Simulation summary

Q: What does HSE06+D3(BJ) give for an O vacancy near the interface of an amorphous HfO2 layer on a WSe2 monolayer (3.2 Å into the amorphous HfO2 from interface 1, at a site bonded to 3 Hf) (remark: one site in one model; a nearby site is lower; a lower state of another sort isn't counted; the defect moves or rebonds away from this site; a lower structure may be missing; this method missed its lab check)?
A: The transition level above valence band of monolayer WSe2 (+2/+1) is 1.39 eV, the transition level below conduction band of monolayer WSe2 (+2/+1) is 0.36 eV, the transition level above valence band of amorphous HfO2 (+2/+1) is 3.74 eV and the transition level below conduction band of amorphous HfO2 (+2/+1) is 1.82 eV.